Computed values

compound & case & method & remark & result \\
\hline
TiO$_2$(101) (anatase, clean surface) & O atom (bonded to C, and to Ti of the surface) of intact adsorbed acetic acid, surface coverage 0.86 nm⁻² & PBEsol ΔSCF on r²SCAN+rVV10 geometries & not checked against measurements & O 1s binding energy shift relative to O bonded to C in gas-phase AcOH -0.35 eV \\
corundum (aluminium oxide) & Zn substituting for Al adjacent to Mg substituting for Al (Zn$_{\mathrm{Al}}$–Mg$_{\mathrm{Al}}$), charge 0, spin 1, about C1 symmetry, nucleus: Mg with 6 O at 1.93 to 2.07 Å, part of the defect, 1.99 Å from the atom with the most spin & r²SCAN on HSE06 geometries & the isotropic part lacks core polarization & isotropic hyperfine constant a(²⁵Mg) 1.46 MHz; anisotropic ²⁵Mg hyperfine coupling constant b (A∥ = a + 2b) 0.10 MHz \\
interstitial H in amorphous In-Hf-Zn oxide (In:Hf:Zn = 3:1:2) & - & HSE06 & a learned potential made the glass; not checked against measurements; the RPA puts such levels lower in energy & sample-to-sample standard deviation of the transition level ε(+1/-1) between the lowest-energy sites of the respective charge states, with only the hydride counted at q = -1 0.13 eV \\
trigonal yttrium oxyfluoride & Ca substituting for Y (Ca$_{\mathrm{Y}}$) & r²SCAN with HSE06 band edges + a polaron self-interaction correction & this method missed its lab check on levels & zero-phonon line for electron capture in charge state 0 5.09 eV; d$_{FC}$ (electron capture, initial charge state 0) 1.30 eV; average vibrational quantum for electron capture by a centre of charge 0 46 meV; lower bound on the Huang–Rhys factor S for electron capture in charge state 0 28.2; classical ΔE$_b$ for nonradiative electron capture at charge 0 2.76 eV; emission FWHM at 300 K for electron capture in charge state 0 0.68 eV \\
outward B diffusion at the Si-terminated (112) surface of tetragonal WSi$_2$ & 1.2 B atoms/nm², from the most stable subsurface site within 2.15 Å of the surface to the most stable surface site & r²SCAN+rVV10 + harmonic transition-state theory on rescaled rev-vdW-DF2 geometries and vibrations & not checked against measurements & log₁₀[k(200 °C)/s⁻¹] 4.5; log₁₀[k(300 °C)/s⁻¹] 6.0; log₁₀[k(400 °C)/s⁻¹] 7.1 \\
Hf$_{0.5}$Zr$_{0.5}$O$_2$:Zn,W (3.12 and 3.12 cat%, respectively) in the monoclinic P21/c phase & stress-free, Hf$_{15}$Zr$_{15}$ZnWO$_{64}$ SQS supercell, one configuration & r2SCAN & not checked against measurements & energy relative to the polar orthorhombic Pca2_1 phase -50.8 meV per formula unit \\
SiH3SiHSiH3 adsorbed on Si-terminated NbSi2(10-12) precovered with 9.1 Cl per nm² & 1.53 nm² cell & RPBE//rev-vdW-DF2 & the same calculation in rev-vdW-DF2 missed its lab check on clean surfaces; the surface itself rearranges; the layer rearranges into a higher form than its reference, and a lower one may exist; an adsorbed state may be short-lived; the layer has a lower arrangement that the search missed; the search may have missed a lower arrangement of the layer; may include a further rebuilding of the surface & ΔE$_{ads}$ relative to the clean surface (positive = weaker adsorption) 1.90 eV \\
cubic gallium(III) arsenide & Te substituting for As adjacent to Be substituting for Ga (Te$_{\mathrm{As}}$–Be$_{\mathrm{Ga}}$), charge 0, atom: Be with 3 As at 2.26 Å and 1 Te at 2.51 Å, part of the defect & r²SCAN ΔSCF & such values missed their lab check, which had only other elements; one k-point can split like atoms by about 0.3 eV; functionals differ on Be's initial-state shifts & Be 1s BE shift due to initial-state effects, relative to the Be-on-Ga defect at q = -1 0.40 eV; Be 1s XPS shift due to final-state effects (referenced to beryllium substituting for gallium in the -1 charge state) 0.05 eV \\
polar Pca2_1 Hf$_{0.5}$Zr$_{0.5}$O$_2$(001) slab between the Ta faces of two TaN(111) electrodes shorted together & single-domain ordered alloy with 8 cation layers, abrupt contacts to rock-salt TaN strained to the film's lattice, zero of polarization at cubic fluorite, polarized away from the top contact, where 1/2 N is added per outermost cation & LDA on r²SCAN+rVV10 geometries & not checked against measurements; an electrode reconstructed; an electrode reconstructed in the reference capacitor & Δ(E$_{CBM}$ − E$_F$) at the top interface relative to the stoichiometric termination 0.04 eV \\
V_N near the SiO$_2$/Al$_{0.25}$Ga$_{0.75}$N interface on the polar faces of Al$_{0.25}$Ga$_{0.75}$N & 0.7 Å into the Al0.25Ga0.75N from interface 2, the N face, (000-1), of Al0.25Ga0.75N against SiO2, total charge +2, reaction: H in the N vacancy → the vacancy + H on a nearby anion & HISS + transition-state theory with a kT/h prefactor & one path at one site in one model; may include a change elsewhere in the stack; the products have a lower arrangement; not checked against measurements & decadic logarithm of the ZPVE-corrected rate constant of the reverse reaction in s⁻¹ at 125 °C -6.4; decadic logarithm of the ZPVE-corrected rate constant of the reverse reaction in s⁻¹ at 400 °C 1.7 \\
α-cristobalite SiO$_2$(101) with a surface NH$_2$ density of 4.9 nm⁻² & reaction N-H* + GaMe3 → N-GaMe2* + CH4 (first ligand exchange), 1.63 nm² supercell & HSE06-D3(BJ)//r²SCAN+rVV10 & r2SCAN+rVV10 missed its lab check on barriers; the surface is metastable, as it has a lower form & transition-state energy above the adsorbed reactants 1.44 eV; transition-state energy relative to the separated reactants 0.29 eV; activation barrier for the reverse reaction, starting from the adsorbed products 1.65 eV \\
interstitial oxygen in amorphous indium zinc oxide (In:Zn = 1:3) & site where the 0 charge state forms a peroxide anion, one O coordinated to three Zn at 1.98, 2.04 and 2.42 Å, the other to two Zn at 1.98 and 2.04 Å & HSE06 & a learned potential made the glass; not checked against measurements, and a related check on crystals missed; a single hole may be bound too weakly; one site in one model; includes a lasting rearrangement of the glass & correlation energy U including structural relaxation -1.05 eV \\
near-interface N vacancy in Si$_3$N$_4$/Si(111) & 4.5 Å from interface 1 in a-Si$_3$N$_4$, coordinated by 3 Si & HISS & one site in one model; the same calculation in HSE06 missed its lab check & disproportionation energy U_eff for 2 D^q → D^(q+1) + D^(q−1), q = 0 -1.00 eV \\
a-InGaZnO (In:Ga:Zn = 2:3:1) & O atom (bonded to 2 Ga and 1 Zn; 3.88 Å from the defect) at interstitial H (charge -1; as a hydroxyl; nearest metals Ga at 2.3 Å, In at 2.7 Å, In at 2.8 Å, In at 3.1 Å and Ga at 3.2 Å) & r2SCAN & not checked against measurements; a learned potential made the glass; it may ionize in a larger cell; metals trap two of the electrons, and in HSE06 such forms are almost never as stable as charge +1; without the cell's charged background, about 0.2 eV higher per unit of positive charge; with the core hole its sign may differ & initial-state chemical shift of the O 1s binding energy from its mean in the defect-free film 0.07 eV; initial-state O 1s core-level shift (CLS) from the same atom's binding energy in the pristine structure 0.25 eV \\
CuSbP$_2$Se$_6$ (monolayer, CuInP$_2$S$_6$-type) & paraelectric reference structure, lattice constants of the ferroelectric phase & LDA & not checked against measurements & total energy minus that of the polar form 39.36 meV per 10-atom cell \\
ZnO (wurtzite), Na content 4.17% and In content 4.17% of cation sites & no applied stress, one quasirandom Zn$_{44}$Na$_2$In$_2$O$_{48}$ supercell, lowest-energy route found for polarity inversion of 48 f.u., path unconstrained & PBEsol & not checked against measurements & transition-state energy for polarization switching, relative to the initial polar state 52.5 meV per formula unit \\
zinc-blende ZnS(110), with one H2S for each top Zn, a third of them split into SH and H & reaction S-H* + SiH3(NiPr2) → S-SiH3* + HNiPr2 (first ligand exchange), 1.22 nm² cell & ωB97M-V//r²SCAN+rVV10 & r2SCAN+rVV10 missed its lab check on barriers; a barrierless path may exist; a lower path may exist; the reference surface relaxed to a lower form & transition-state energy relative to the adsorbed state 0.53 eV; transition-state energy relative to the separated reactants -0.02 eV; E$_a$,rev (from adsorbed products) 0.75 eV \\
4H-silicon carbide & C self-interstitial adjacent to As substituting for Si (C$_{\mathrm{i}}$–As$_{\mathrm{Si}}$), 4H polytype, charge -1, C1 symmetry, local vibrational mode: the highest of 2, mainly a stretch of C-C & r2SCAN & - & ν$_{harm}$ 1346 cm⁻¹; ω$_{harm}$ (¹²C → ¹³C at the defect's C) 1315 cm⁻¹; wavenumber ν̃ in the harmonic approximation (C-13 replacing one C-12 atom 1.45 Å away from the defect's C) 1327 cm⁻¹ \\
Si-N bond-breaking reaction in wet etching of silicon nitride by aqueous H$_3$PO$_4$ plus H$_3$O⁺ (cluster model Si(NHSiH$_3$)$_2$F-NHSiH$_3$) & 1 M pre-complexed etchant, +3 explicit H2O, associative route, alternative to the lowest route found & PBE0-D3(BJ)/SMD//B3LYP-D4 & this method missed its lab check; ωB97M-V's Si-N barriers are far below those from measured etch rates & Δ‡G at 25 °C (greatest increase from the reactants or any preceding local minimum) 43.1 kJ/mol \\
gas-phase reaction WO(OH)Cl3 + H2O → WO(OH)2Cl2 + HCl & - & CCSD(T)//ωB97X-D3(BJ) & the same calculation in ωB97M-V missed its lab check on activation energies; its basis overbinds saddles with such heavy atoms, so the barrier is probably too low & singlet TS enthalpy relative to isolated reactants (T = 298 K) -3.3 kJ/mol \\
near-interface Ga vacancy, Al$_2$SiO$_5$ on (0001) GaN & depth 6.1 Å in GaN, interface 1, Ga-polar (0001) surface of GaN facing Al$_2$SiO$_5$, 4 N first neighbours, Fermi level at GaN VBM, relative to α-Ga & r2SCAN & one site in one model; a broken-symmetry spin state; not checked against measurements & formation energy of the defect with charge q = +1 7.34 eV \\
Ir(111)/Pca2_1-Hf$_{0.5}$Zr$_{0.5}$O$_2$(111)/Ir(111) junction in short circuit & 6 cation planes thick, ordered alloy, fcc Ir strained to fit the film, abrupt single-domain model, polarization counted from cubic fluorite, with 1/2 O added for each outermost cation at its top interface, polarized toward the top interface, at the interface that the polarization points toward & r²SCAN+rVV10 & not checked against measurements & areal density of Zr(film)–Ir(electrode) contacts 13.3 per nm²; shortest Zr(film)–Ir(electrode) distance 3.27 Å; interatomic distance averaged over Zr(film)···Ir(electrode) contacts 3.46 Å \\
Si(110), with one H on each top Si atom & etch step (*Si)(*SiH)SiH2 → the surface without it + SiH2(g) (SiH2 leaving; once the site has reacted with 1 H2), 1.25 nm² cell & r²SCAN+rVV10 & - & change in supercell dipole along the outward surface normal, from the pre-reaction surface to the post-reaction surface free of gaseous products 0.01 e Å \\
a-InGaZnO (In:Ga:Zn = 1:2:1) & Zn atom (bonded to 4 O at 1.89 to 2.24 Å), non-defective cell, melt-quench realization 8 & r²SCAN with semicore states & such values missed their lab check; a learned potential made the glass & zinc-67 quadrupolar coupling C_Q 31.6 MHz \\
reaction NiCp2* → Ni(Cp)* + (Cp)* on Ni(111) & - & r²SCAN+rVV10//rev-vdW-DF2 & the same calculation in rev-vdW-DF2 missed its lab check; the path may rise further; only an estimate, as no saddle converged & activation energy from the adsorbed reactant 0.47 eV; apparent activation energy relative to the gas-phase reactant -1.17 eV \\
bare wurtzite ZnO(10$\bar{1}$0) surface & Si atom (in C3H9Si; bonded to 3 C, and to O of the surface) of reacted SiMe3Cl (split into C3H9Si (on O) and Cl (on Zn)), surface coverage 0.75 nm⁻² & r²SCAN+rVV10 & other products may be lower & shortest Si–C bond length 1.86 Å; distance from Si to its farthest bonded C neighbor 1.88 Å; Si(adsorbate)-O(surface) bond distance 1.70 Å; z coordinate relative to the highest non-hydrogen atom of the slab without adsorbate 1.8 Å \\
monolayer of WSe2 & one impact of a neutral 25 eV Kr atom, incident along the normal, aimed at a point 0.1 Å from the highest W atom, on a line that passes 1.84 Å from Se at the top and 1.87 Å from Se at the top, slab at 0 K, depths below the host's highest atom, negative above it & r²SCAN molecular dynamics & one trajectory, not a mean & kinetic energy of the target slab 689.7 fs into the simulation 8.35 eV \\
amorphous InGaZnO$_4$ with 6.9 OH groups/nm² & C atom (in C8H23N2Si; bonded to 3 H and C; one of 4 alike) of reacted SiH2(NEt2)2 (turned into C8H23N2Si (with H from the slab, on Ga and O)), surface coverage 0.43 nm⁻² & r²SCAN ΔSCF on r²SCAN+rVV10 geometries & not checked against measurements; one small patch, and a learned potential made the glass; the surface is metastable, as it has a lower form; other products may be lower & C 1s chemical shift with respect to C bonded to 3 H and C in BDEAS vapor -0.35 eV; initial-state part of the C 1s shift (relative to C bonded to 3 H and C in gaseous SiH2(NEt2)2) 0.49 eV; final-state (screening) part of the C 1s shift (relative to C bonded to 3 H and C in gaseous SiH2(NEt2)2) -0.84 eV \\
amorphous gallium zinc oxide with an atomic Ga:Zn ratio of 2:1 & O atom (bonded to 1 Ga and 2 Zn; 3.58 Å from the defect) at interstitial H (charge +1; as a hydroxyl; nearest metals Ga at 2.4 Å, Zn at 2.5 Å, Ga at 2.6 Å, Ga at 3.0 Å and Ga at 3.1 Å) & r2SCAN & such values missed their lab check; a learned potential made the glass; the sign means little, as η is near 1 & nuclear quadrupole coupling constant C_Q of ¹⁷O 4.60 MHz; electric field gradient asymmetry parameter 0.93 \\
amorphous In-Zn oxide (In:Zn = 1:5) & O atom (neighbours Zn at 1.89 Å (which has 3 O), Zn at 1.94 Å (4 O), Zn at 1.98 Å (4 O), Zn at 2.00 Å (4 O); 3.04 Å from the defect) at an O vacancy (charge +2; the missing O was bonded to 1 In and 3 Zn; nearest metals Zn at 2.4 Å, Zn at 2.5 Å, Zn at 2.7 Å, Zn at 3.1 Å and In at 3.1 Å) & r²SCAN with a full core hole & such values missed their lab check; a learned potential made the glass; includes a lasting rearrangement of the glass & O K-edge NEXAFS onset shift referenced to the same atom without the defect -0.10 eV; defect-induced shift of the same atom's O K-edge absorption centroid 0.19 eV \\
precursor complex for gas-phase protolysis, MoO$_2$I$_2$ + HN(CH$_3$)$_2$ → MoO$_2$(N(CH$_3$)$_2$)I + HI & spin multiplicity 1 & ωB97M-V//ωB97X-D3(BJ) & not checked against measurements & H$_{rel}$ (298 K, separated reactants as zero) -86.1 kJ/mol \\
baddeleyite (zirconium oxide) & Sc substituting for Zr adjacent to N substituting for O (Sc$_{\mathrm{Zr}}$–N$_{\mathrm{O}}$), charge +1, spin 1/2, on the O site with 3 Zr at a mean 2.09 Å, about C1 symmetry, nucleus: Sc with 6 O at 2.06 to 2.27 Å and 1 N at 2.13 Å, part of the defect, 2.13 Å from the atom with the most spin & DD-PBE0 on HSE06 geometries & not checked against measurements & C$_Q$(⁴⁵Sc) 22.1 MHz \\